Simulation summary

orthorhombic TaNbGe in Fmmm, +2% [001] uniaxial strain, lateral dimensions fixed / r2SCAN meta-GGA / mean nearest-neighbour (NN) spacing 2.676 Å / minimum first-shell distance around Ta 2.680 Å / maximum first-shell bond length around tantalum 3.363 Å
ε-InSe in P-6m2, +2.4% biaxial strain in the (0001) plane, other dimensions held / r2SCAN+D3(BJ) / mean nearest-neighbour (NN) spacing 2.671 Å / minimum first-shell distance around In 2.671 Å / maximum first-shell bond length around indium 2.800 Å
B2 IrAl in Pm-3m, -2.25% [001] uniaxial strain, lateral dimensions fixed / r2SCAN meta-GGA / mean nearest-neighbour (NN) spacing 2.573 Å / minimum first-shell distance around Ir 2.573 Å / maximum first-shell bond length around iridium 2.573 Å
orthorhombic W2RuCu in Cmmm, lattice parameters set to W2RuPt values / r2SCAN meta-GGA / mean nearest-neighbour (NN) spacing 2.757 Å / mean bond length between the Cu site and its 12 nearest neighbours 2.766 Å
monoclinic BiIn2SbTe6 in Cm, shear strain of +4.5% between the [100] and [010] directions / r2SCAN+D3(BJ) / mean nearest-neighbour (NN) spacing 2.948 Å / minimum first-shell distance around In 2.910 Å / maximum first-shell bond length around indium 3.146 Å
tetragonal SrGaAlS4 in P4/nbm, lattice parameters set to BaGaAlS4 values / r2SCAN meta-GGA / mean nearest-neighbour (NN) spacing 2.414 Å / mean bond length between the Sr site and its 8 nearest neighbours 3.283 Å
trigonal ordered ZnS0.5Te0.5 in P3m1, +3% [11-20] uniaxial strain, lateral dimensions fixed / HSE06 hybrid DFT / mean nearest-neighbour (NN) spacing 2.462 Å / minimum first-shell distance around Te 2.602 Å / maximum first-shell bond length around tellurium 2.670 Å
MnSnS4 in P2/m, +3% shear strain between [010] and [001] / r2SCAN+rVV10 / mean nearest-neighbour (NN) spacing 2.402 Å / minimum first-shell distance around Sn 2.516 Å / maximum first-shell bond length around tin 2.560 Å
monoclinic Hf2GeS4Se2 in Cm, -1.5% [010] uniaxial strain, lateral dimensions fixed / r2SCAN+D3(BJ) / mean nearest-neighbour (NN) spacing 2.403 Å / minimum first-shell distance around S 2.270 Å
hexagonal Mo3N in P6322, lattice parameters set to Ti3N values / r2SCAN meta-GGA / mean nearest-neighbour (NN) spacing 2.105 Å / mean bond length between the Mo site and its 2 nearest neighbours 2.105 Å
cubic HfV4W in F-43m, lattice parameters set to TiV4W values / r2SCAN meta-GGA / mean nearest-neighbour (NN) spacing 2.613 Å / mean bond length between the Hf site and its 16 nearest neighbours 2.933 Å
HfNb2Au9 in P-3m1, on the lattice of Nb2VAu9 / r2SCAN meta-GGA (remark: doubtful: two programs disagree under PBEsol) / mean nearest-neighbour (NN) spacing 2.915 Å
tetragonal SrLa2Hg3 in P4/mmm, shear strain of +4.5% between the [100] and [001] directions / r2SCAN meta-GGA / mean nearest-neighbour (NN) spacing 3.330 Å / minimum first-shell distance around La 3.308 Å / maximum first-shell bond length around lanthanum 3.420 Å
orthorhombic MgCdCu4O6 in Pmm2 / r2SCAN meta-GGA (remark: doubtful: two programs disagree under PBEsol) / mean nearest-neighbour (NN) spacing 1.936 Å
tetragonal beryllium selenide (BeSe) in P4/nmm, +1% [100] uniaxial strain, lateral dimensions fixed / HSE06+D3 / mean nearest-neighbour (NN) spacing 2.242 Å / minimum first-shell distance around Be 2.242 Å / maximum first-shell bond length around beryllium 2.251 Å
tetragonal BaSrCa2P2O in I4mm, +1% [001] uniaxial strain, lateral dimensions fixed / HSE06 hybrid DFT / mean nearest-neighbour (NN) spacing 2.675 Å / minimum first-shell distance around P 3.101 Å / maximum first-shell bond length around phosphorus 3.418 Å